DFT results

AgBP₂S₆, sheet, isotropic in-plane strain of -1.5%
functional: PBE0@PBE
ionization energy: 6.72 eV

GeBi₂Te₄, sheet, uniaxial strain εxx = +2%, x ∥ shortest lattice vector
functional: PW91
ionization energy: 5.21 eV

PtAsF, sheet, uniaxial strain of +3% in the sheet plane, transverse to the shortest primitive vector, no Poisson relaxation
functional: LDA
remark: doubtful
ionization energy: 6.29 eV

ScTeCl, sheet, uniaxial strain εxx = +2%, x ∥ shortest lattice vector
functional: r2SCAN+rVV10
ionization energy: 7.22 eV

diarsenic triselenide, sheet, cell parameters taken from As₂S₃
functional: HSE06@PBE
ionization energy: 5.32 eV

Si₄Ge₂As₃P₃, sheet
functional: PBE
remark: doubtful
ionization energy: 5.51 eV

tungsten(IV) sulfide, sheet, isotropic in-plane strain of +1.5%
functional: HSE06
ionization energy: 6.13 eV

GeSe, sheet, +0.75% biaxial strain in its plane
functional: PW91
ionization energy: 4.71 eV

SnGeS₂Se₂, sheet, uniaxial strain εxx = +1%, x ∥ shortest lattice vector
functional: r2SCAN
ionization energy: 6.24 eV

SnPtSe4, sheet
functional: r2SCAN
ionization energy: 5.75 eV

Sn₂HfSe₆, sheet
functional: PBEsol
ionization energy: 5.82 eV

WMoTe4, sheet, +2.4% biaxial strain in its plane
functional: PBE
ionization energy: 4.91 eV

ZnCl2, sheet
functional: LDA
ionization energy: 7.82 eV

SrBiSe2F, sheet
functional: LDA
ionization energy: 5.43 eV

GeSb₂Se₄, sheet
functional: r2SCAN
remark: doubtful
ionization energy: 4.97 eV

indium(II) selenide, sheet
functional: PBE
ionization energy: 5.40 eV

Zr₄SSe₇, sheet, isotropic in-plane strain of -1.5%
functional: PBE
ionization energy: 5.54 eV

Mo₂S₃Se, sheet, isotropic in-plane strain of -1.2%
functional: LDA
remark: doubtful
ionization energy: 6.24 eV

gallium monosulfide, sheet, isotropic in-plane strain of +1.2%
functional: HSE06@PBE
ionization energy: 6.66 eV

HfZrSnSe6, sheet, +4.5% biaxial strain in its plane
functional: LDA
ionization energy: 6.28 eV

SnBa₂GeS₄, sheet
functional: LDA
remark: doubtful
ionization energy: 3.07 eV

Ga2SeS, sheet, -1% biaxial strain in its plane
functional: RPBE
remark: doubtful
ionization energy: 5.99 eV

ScGeSbTe4, sheet
functional: PBE+D2
remark: doubtful
ionization energy: 4.72 eV

Ge2SeS, sheet
functional: HSEsol
ionization energy: 4.60 eV

Pb2SSe, sheet
functional: RPBE
remark: doubtful
ionization energy: 4.30 eV

GaIn₅Te₂Se₄, sheet
functional: PBEsol
remark: doubtful
ionization energy: 5.54 eV

GeSSe, sheet
functional: PW91
remark: doubtful
ionization energy: 5.59 eV

PtHfS₄, sheet, isotropic in-plane strain of +1.5%
functional: PBE
ionization energy: 6.10 eV

GeSnSSe3, sheet, on the lattice of TiSnSSe3
functional: PBE
remark: doubtful
ionization energy: 5.76 eV

Al2SeS, sheet, on the lattice of Ga2SeS
functional: optB88-vdW
ionization energy: 6.23 eV

BiSb₃Se₆, sheet
functional: HSE06@PBE
ionization energy: 5.71 eV

Ge₂PBr, sheet, isotropic in-plane strain of +2%
functional: r2SCAN
ionization energy: 5.66 eV